r2SCAN+U shifted to the HSE06 gap run on VInMgO4 (P4122) finished: index of refraction at 589 nm for light polarized perpendicular to the c-axis = 2.08, nc(589 nm) = 2.01
r2SCAN shifted to the HSE06 gap run on HoDy2Li3Se6 (C2/m) finished: RI (λ = 589 nm, ⊥ ab plane) = 2.54, nb(589 nm) = 2.69, RI at 589 nm (along a) = 2.69
r2SCAN+rVV10 shifted to the HSE06 gap run on C5H6ClN3O (P21/c) finished: refractive index (589 nm, nearly ⊥ bc plane) = 1.58, nb(589 nm) = 1.87, index of refraction at 589 nm for light polarized 10° from the c-axis = 1.93
r2SCAN+rVV10 shifted to the HSE06 gap run on SnZnGe2Cl8 (P-1) finished: index of refraction at 43° to the a-axis for a wavelength of 589 nm = 2.09, principal refractive index at 589 nm (24° from b) = 2.12, index of refraction at 589 nm for light polarized 32° from the c-axis = 2.19
r2SCAN shifted to the HSE06 gap run on MoPa2CaO8 (Cmmm) finished: RI at 589 nm (along a) = 2.39, nb(589 nm) = 2.09, nc(589 nm) = 2.31
r2SCAN shifted to the HSE06 gap run on Ru2OF5 (P3121) finished: index of refraction at 589 nm for light polarized perpendicular to the c-axis = 4.07, nc(589 nm) = 4.34
r2SCAN shifted to the HSE06 gap run on PbK2F4 (Pbam) finished: RI at 589 nm (along a) = 1.57, nb(589 nm) = 1.58, nc(589 nm) = 1.59
r2SCAN+U shifted to the HSE06 gap run on WK2F6 (P42/mnm) finished: index of refraction at 589 nm for light polarized perpendicular to the c-axis = 1.46, nc(589 nm) = 1.47
r2SCAN+rVV10 shifted to the HSE06 gap run on Ca3Na2Br8 (C2/m) finished: RI at 589 nm (along a) = 1.76, RI (λ = 589 nm, ⊥ ab plane) = 1.77, nb(589 nm) = 1.77
r2SCAN shifted to the HSE06 gap run on TcBa2K3O6 (C2/m) finished: nb(589 nm) = 1.30, index of refraction at 22° to the a-axis for a wavelength of 589 nm = 1.85, index of refraction at 589 nm for light polarized 42° from the c-axis = 2.01
r2SCAN shifted to the HSE06 gap run on Nb10NaO18 (P21/c) finished: RI at 589 nm (close to the ab-plane normal) = 3.19, index of refraction at 9° to the a-axis for a wavelength of 589 nm = 3.60, nb(589 nm) = 3.33
r2SCAN shifted to the HSE06 gap run on Bi6O8S (R-3) finished: index of refraction at 589 nm for light polarized perpendicular to the c-axis = 2.61, nc(589 nm) = 2.64
r2SCAN+U shifted to the HSE06 gap run on SrCr2Se4O12 (P2/m) finished: index of refraction at 46° to the a-axis for a wavelength of 589 nm = 1.90, index of refraction at 589 nm for light polarized 44° from the c-axis = 1.92, nb(589 nm) = 1.98
r2SCAN+rVV10 shifted to the HSE06 gap run on Lu2GeI2 (R-3m) finished: index of refraction at 589 nm for light polarized perpendicular to the c-axis = 2.76, nc(589 nm) = 3.18
r2SCAN+rVV10 shifted to the HSE06 gap run on Sn3K2Cl8 (C2/m) finished: index of refraction at 7° to the a-axis for a wavelength of 589 nm = 1.99, nb(589 nm) = 2.01, RI at 589 nm (close to the ab-plane normal) = 2.01
r2SCAN shifted to the HSE06 gap run on P2O5 (Fdd2) finished: RI at 589 nm (along a) = 1.57, nb(589 nm) = 1.56, nc(589 nm) = 1.61; vs lab value: refractive index 1.589 (O-form, orthorhombic, at 589 nm, greatest principal value), refractive index 1.578 (O-form, orthorhombic, at 589 nm, middle principal value)
r2SCAN+rVV10 shifted to the HSE06 gap run on Pb3Po2I2 (C2/m) finished: index of refraction at 589 nm for light polarized 24° from the c-axis = 3.86, nb(589 nm) = 5.85, index of refraction at 15° to the a-axis for a wavelength of 589 nm = 6.10
r2SCAN+rVV10 shifted to the HSE06 gap run on Cs4IO5 (I4) finished: index of refraction at 589 nm for light polarized perpendicular to the c-axis = 1.92, nc(589 nm) = 1.78
r2SCAN shifted to the HSE06 gap run on NbTi4La3Ba3O18 (R3m) finished: index of refraction at 589 nm for light polarized perpendicular to the c-axis = 2.33, nc(589 nm) = 2.26
r2SCAN shifted to the HSE06 gap run on IrBa4O6 (R-3c) finished: index of refraction at 589 nm for light polarized perpendicular to the c-axis = 1.92, nc(589 nm) = 2.06
r2SCAN shifted to the HSE06 gap run on TiLu2O5 (Pnma) finished: RI at 589 nm (along a) = 2.10, nb(589 nm) = 2.18, nc(589 nm) = 2.08
r2SCAN+rVV10 shifted to the HSE06 gap run on CuCaK2Cl5 (Cmc21) finished: RI at 589 nm (along a) = 1.73, nb(589 nm) = 1.69, nc(589 nm) = 1.70
r2SCAN+U shifted to the HSE06 gap run on VAl2Li3O6 (C2/m) finished: RI (λ = 589 nm, ⊥ ab plane) = 1.75, RI at 589 nm (along a) = 1.83, nb(589 nm) = 1.83
r2SCAN shifted to the HSE06 gap run on ZnYTlS3 (Cmcm) finished: RI at 589 nm (along a) = 2.60, nb(589 nm) = 2.55, nc(589 nm) = 2.56